Computed values

HfTiMoNi(110) surface [F$\bar{4}$3m], 8.8 Å film
functional: HSE06
remark: doubtful: it includes the strain energy of another functional's geometry
surface energy γ: 2.31 J m-2